alpha-Al2O3 (space group R-3c, no. 167), Pt_Al center, charge -2, spin 1/2, about C1 symmetry, nucleus: O with 3 Al at 1.79 to 1.88 Å and 1 Pt at 2.12 Å, 2.12 Å from the atom with the most spin by DD-PBE0 on HSE06 geometries (remark: this charge is never the stable one) -> isotropic ¹⁷O hyperfine constant A_iso -54.8 MHz, electron–nuclear dipolar coupling constant T for ¹⁷O (A∥ = A_iso + 2T) -14.2 MHz, ¹⁷O quadrupole coupling constant 1.55 MHz, Voronoi spin population of the atom 0.078 electrons